crystal; system; method; remark; ¹⁷O quadrupole coupling constant (C_Q) [MHz]
a-InGaZnO4; "O atom (bonded to 2 In, 1 Ga and 1 Zn; 2.98 Å from the defect) at interstitial H (charge -1; as H on metal; nearest metals Zn at 1.7 Å, In at 2.1 Å, Zn at 2.9 Å, Ga at 3.0 Å and In at 3.2 Å)"; LAK on r2SCAN geometries; "such values missed their lab check; a learned potential made the glass; usually not the lowest form at this charge; includes a lasting rearrangement of the glass"; -2.94
amorphous In-Ga oxide (In:Ga = 3:1); "O atom (bonded to 2 In and 2 Ga; 2.97 Å from the defect) at an O vacancy holding two H (charge 0; as two H on metals; the missing O was bonded to 1 In and 2 Ga; nearest metals Ga at 1.8 Å, In at 2.2 Å, Ga at 2.5 Å, Ga at 2.9 Å and Ga at 3.5 Å)"; LAK on r2SCAN geometries; "such values missed their lab check; a learned potential made the glass"; 4.28
amorphous In-Ga-Zn oxide (In:Ga:Zn = 1:1:2); O atom (bonded to 1 In and 3 Zn at 1.94 to 2.06 Å), defect-free, quenched sample 3; r2SCAN with semicore states; "such values missed their lab check; a learned potential made the glass; the sign means little, as η is near 1"; 2.53